Calculated properties

4-atom niobium cluster supported on hydroxylated α-Al2O3(0001) bearing 15.3 bridging OH per square nanometre | r²SCAN+rVV10 (remark: this method missed its lab check; reactions weren't searched for, so a lower one may exist) | relative energy of the surface-bond-cleaving geometry versus the lowest-lying intact geometry -1.57 eV